Simulation summary

formula; space group; case; method; remark; result
Si30B8O72 model of borosilicate glass with four B for every 15 Si; -; one HF molecule; transition-state theory on PBE0-D3(BJ) on r2SCAN+rVV10 geometries; "not checked against measurements; the glass is a bond-switching model; may hold only below about 10^3 Pa; uncertain by an order of magnitude or more; a real film may be far more permeable; in some cells one of the path's saddles is unconfirmed, so the barrier may be too low"; decadic logarithm of the gas permeability coefficient in mol/(m s Pa), low-concentration limit, 25 °C, median of 5 model cells -18.2
Si dangling bond (backed by two C and one O) with added H near the interface of SiO2 on 3C-SiC(001); -; 0.8 Å into the 3C-SiC from interface 1; r²SCAN; "one site in one model; this method missed its lab check"; "length of the Si-H bond, charge 0 1.434 angstrom; harmonic wavenumber of the Si-H stretching vibration for charge state 0 2562 cm⁻¹; Si-H stretching-mode wavenumber including anharmonicity, charge state 0 2514 cm⁻¹; harmonic Si–deuterium stretch wavenumber, q = 0 1843 cm⁻¹; ν_anh(Si-D), charge 0 1818 cm⁻¹"
clean W(110) surface; -; "C atom (in C6H5S; bonded to H and 2 C, and to W of the surface; C-C 1.44 to 1.47 Å, C-surface W 2.20 Å; one of 2 alike) of reacted PhSH (split into C6H5S (on W) and H (on W)), areal coverage of 0.88 per square nanometer"; r2SCAN ΔSCF on r2SCAN+rVV10 geometries; "not checked against measurements; other products may be lower"; "core-level C 1s binding-energy shift (relative to C bonded to H and 2 C in gaseous PhSH, C-C 1.39 Å, the higher in binding energy of 2 such, after adding the adsorbate-free surface's work function) -1.51 eV; initial-state part of the C 1s shift (relative to C bonded to H and 2 C in gaseous PhSH, C-C 1.39 Å, the higher in binding energy of 2 such, after adding the adsorbate-free surface's work function) 1.22 eV; final-state (screening) part of the C 1s shift (relative to C bonded to H and 2 C in gaseous PhSH, C-C 1.39 Å, the higher in binding energy of 2 such, after adding the adsorbate-free surface's work function) -2.73 eV"
β-ZrF4(100) with one added ZrF4 unit; -; reaction Zr(HCOO)* + 3 F* → ZrF3(HCOO)(g) at the added Zr atom (originally bonded to 6 F), in-plane supercell area: 1.54 nm2; HSE06-D3(BJ)//r2SCAN+rVV10; not checked against measurements; energy cost of releasing the etch product from the surface into the gas phase 2.26 eV
amorphous In-Ga-Zn oxide (In:Ga:Zn = 2:1:2); -; "Ga atom (bonded to 4 O; to 5 O without the defect; 2.88 Å from the defect) at an O vacancy holding two H (charge +2; as one H on metal and a hydroxyl; the missing O was bonded to 3 In and 1 Zn; nearest metals Zn at 1.9 Å, In at 2.1 Å, In at 2.2 Å, Ga at 3.7 Å and In at 3.8 Å)"; HSE06 on r2SCAN geometries; "such values missed their lab check; a learned potential made the glass"; ⁷¹Ga quadrupole coupling constant (C_Q) 22.9 MHz
amorphous InGaO_x (In/Ga = 1/2); -; "In atom (bonded to 4 O; to 5 O without the defect; 2.53 Å from the defect) at an O vacancy (charge 0; the missing O was bonded to 2 In and 1 Ga; nearest metals In at 1.8 Å, Ga at 1.8 Å, In at 2.5 Å, Ga at 3.6 Å and Ga at 3.6 Å)"; r²SCAN; "not checked against measurements; a learned potential made the glass; with the core hole its sign may differ"; "initial-state contribution to the In 1s binding energy shift from the average over In atoms in the defect-free film 0.24 eV; ΔEB(In 1s, initial state) with respect to the same site in the defect-free cell 0.45 eV"
pyridine adsorbed on AlN(10-10), with one F on each top Al and one H on each top N; -; molecular adsorbate, areal density 1.08 nm⁻²; HSE06-D3//r2SCAN+rVV10; not checked against measurements; adsorption energy (negative if bound) -0.74 eV
otherwise clean GaAs(110); -; "reaction SiH3* → SiH2* + H* (decomposition of an adsorbed fragment; the group's H moves to a surface Ga atom that is two bonds from its site, and its Si atom bonds to a surface As atom that is three or more bonds from its site) at two bonded surface atoms (Ga-SiH3 and As-H), 1.35 nm² cell"; transition-state theory on r2SCAN+rVV10; this method missed its lab check on barriers; "log10(k/s⁻¹) at 400 °C 4.3; log10(k/s⁻¹) at 550 °C 5.7; log10(k/s⁻¹) at 700 °C 6.6"
monoclinic ZrO2; -; pair made of Nb on the Zr site and Ga on the Zr site (Nb(Zr)–Ga(Zr)), charge +1, spin 1/2, about C1 symmetry, nucleus: Zr with 7 O at 2.04 to 2.27 Å, 2.27 Å from the atom with the most spin; PBEsol on HSE06 geometries; "a lower, rearranged state exists; the isotropic part lacks core polarization"; anisotropic component (A∥ − A_iso)/2 of the ⁹¹Zr hyperfine tensor 0.43 MHz
MoC; P-6m2; (10-10)-oriented surface, structure type: WC, slab: 17.7 Å, cell: 1×1 (relaxed), plane spacing at cut: 1.68 Å, terminations: C and Mo (opposite sides), face: C-terminated, site: Mo, depth below outermost atom: 0.59 Å; r²SCAN; -; "outward relaxation relative to the bulk-terminated position 0.01 angstrom; in-plane shift Δr∥ from the bulk lattice site 0.00 angstrom; q_Bader 1.47 e; shortest Mo-C interatomic distance 2.11 angstrom"
Si/Ce-codoped ZrO2 in the antipolar Pbca phase, 3.12 cation% Si and 3.12 cation% Ce; -; unstressed, disorder represented by a single Zr30SiCeO64 quasirandom cell; r2SCAN+rVV10; -; average volume per cation 33.68 Å^3
NbP; I41md; free-standing (100) slab, 0.67 nm thick,, 4 layers of atoms, upper face decorated with ordered hydrogen adatoms (2.6 nm⁻²), J ∥ [010], T = 300 K; r²SCAN; not checked against measurements; "G_ball/W 3.16 G₀/nm; ballistic conductance per unit area 0.365 ×10¹⁵ S/m²; bulk-normalized ballistic conductance per area 6.05; ratio of electrical conductivity to that of the bulk for a common constant relaxation time 2.97; ballistic conductance normalised by that of the bare film for the same transport direction 0.772"
amorphous 4:1:1 indium-gallium-zinc oxide; -; "O atom (bonded to 3 In and 1 Ga; 3.80 Å from the defect) at interstitial H (charge +1; as a hydroxyl; nearest metals In at 2.7 Å, Zn at 2.7 Å, Zn at 2.8 Å, In at 2.8 Å and In at 2.9 Å)"; HSE06 on r2SCAN geometries; "such values missed their lab check; a learned potential made the glass"; ¹⁷O quadrupolar coupling constant C_Q -3.03 MHz
Sn(N(CH3)2)4 + SiH4 → Sn(N(CH3)2)3(SiH3) + HN(CH3)2 (silylation, gas phase); -; -; r2SCAN-D4//ωB97X-D3(BJ); not checked against measurements; enthalpy of reaction at 298 K -23.8 kJ mol⁻¹
gas-phase ion-pair formation e⁻ + CoCp(vtms) → CoCp⁻ + SiMe3(vinyl)⁺ + e⁻; -; vtms: vinyltrimethylsilane; B2GP-PLYP-D3(BJ)//ωB97X-D3(BJ); "not checked against measurements; spin-contaminated; a structure keeps a stray imaginary mode"; thermodynamic threshold energy at 0 K 9.87 eV
alpha-Al2O3; R-3c; Nb on Al's site, net spin 2 μB at charge 0 and 3 μB at charge -1; HISS; this method missed its lab check; "charge-state transition level (0/-1) referenced to the VBM 6.85 eV; charge-state transition level (0/-1) under the CBM 2.60 eV"
MgO; Fm-3m; Ti on Mg's site next to a vacancy of O, charge +1, spin 1/2, about C2v symmetry, nucleus: Ti with 5 O at 2.01 to 2.13 Å, part of the defect and with the most spin; PBEsol on HSE06 geometries; "transition-metal guests' couplings missed their lab check; much of the isotropic part may be the PAW potential's error; the orbital term is left out, and may be large"; ⁴⁷Ti isotropic hyperfine coupling constant 24.8 MHz
diffusion of the pair of substitutional Mn and a vacancy on Al sites along the (112)[1-10] symmetric tilt grain boundary in θ-CuAl2; -; -; RPBE; "not checked against measurements; the defect's lowest form includes an antisite, and might come apart; a path might leave an antisite behind; a lower path may exist"; "Em along [1-10] 1.27 eV; Em along [11-1] 1.27 eV; lowest-direction migration energy relative to bulk 0.51 eV; migration barrier in the easiest direction minus the bulk's, plus the segregation energy -0.72 eV"
reaction Co(acac)2(g) + 16 H2O(g) → Co(s) + 10 CO2(g) + 23 H2(g); -; acac: acetylacetonate; RPBE//rev-vdW-DF2; this method missed its lab check, putting depositions too far uphill; "reaction energy from total electronic energies 7.13 eV; thermodynamic driving force as ΔG of reaction at 200 °C, each gas at 1 bar -5.53 eV; thermodynamic driving force as ΔG of reaction at 300 °C, each gas at 1 bar -7.30 eV; thermodynamic driving force as ΔG of reaction at 400 °C, each gas at 1 bar -9.13 eV"
diamond (Fd-3m) with 3.12% of the C atoms replaced by Sb (5.5×10²¹ cm⁻³); -; periodic dopants in the neutral charge state, lattice vectors of the r2SCAN-relaxed undoped host, spin-orbit effects omitted; TASK on r2SCAN geometries; the same calculation in HSE06 missed its lab check; "calculated host band gap change from the same number of free electrons alone (jellium countercharge, no dopant atoms) -0.037 eV; electron optical effective mass (undoped host, same electron concentration, jellium background) 0.435 m0; bare plasma energy of the jellium-doped host at the same electron density 4.19 eV"
anatase-phase TiO2 (space group I41/amd) with 6.25% of the Ti atoms replaced by Hf (1.8×10²¹ cm⁻³); -; periodic dopants in the neutral charge state, lattice vectors of the r2SCAN-relaxed undoped host, spin-orbit effects omitted; HSE06 on r2SCAN geometries; not checked against measurements; dopant scattering strength for electrons 0.12 eV from the band edge at scattering vector 0.66 Å⁻¹, as rms matrix element times cell volume 41 eV Å³
reactant complex of the gas-phase oxidative addition Mo(EtCp)2 + Si2H6 → Mo(EtCp)2(SiH3)2; -; on the triplet surface; PW6B95-D3(BJ)//ωB97X-D3(BJ); not checked against measurements; H − H(separated reactants) at 298 K -18.1 kJ mol⁻¹
initially bare monoclinic HfO2(-111), then modified (O replaced by 2 Br: 0.8 per nm²); -; recoil ejection of HfBr2 from the surface, kick along the outward normal to the group HfBr2 as a whole with ligands that it shared with its neighbours, which has 5 Hf-O and 3 Br-Hf bonds to the surface and whose Hf lies 1.98 Å below the highest atom, 1.31 nm² cell at 0 K; r²SCAN; not checked against measurements; energy cost of removing a neutral HfBr2 group with both fragment and surface held rigid 19.48 eV
the reactant complex of the gas-phase insertion RuCl2(CO)3 + SiF2 → Ru(SiClF2)Cl(CO)3; -; singlet; PW6B95-D3(BJ)//ωB97X-D3(BJ); not checked against measurements; H − H(separated reactants) at 298 K -92.0 kJ mol⁻¹